beta-Li₃Sb, under uniaxial strain of -2.25% in the [111] direction, other dimensions fixed by DFT (PBEsol) → energy difference ΔE with respect to the unstrained lattice 2.783 meV/atom, uniaxial stress σ (positive in tension) -2.422 GPa
zinc blende GaAs, biaxial ε_∥ = -1%, (001) plane by PET-MAD-S 1.6 (machine-learned potential) → energy difference ΔE with respect to the unstrained lattice 1.616 meV/atom, average in-plane normal stress (+ tensile, − compressive) -1.113 GPa
GaAl2N3 in I4/mmm, -1.5% biaxial strain in the (100) plane by CHGNet 0.3.0 (machine-learned potential) → energy difference ΔE with respect to the unstrained lattice 6.063 meV/atom, average in-plane normal stress (+ tensile, − compressive) -6.946 GPa
B3 BeS, ε_[111] = +1.5%, uniaxial by DFT (PBE) → energy difference ΔE with respect to the unstrained lattice 1.733 meV/atom, uniaxial stress σ (positive in tension) 2.772 GPa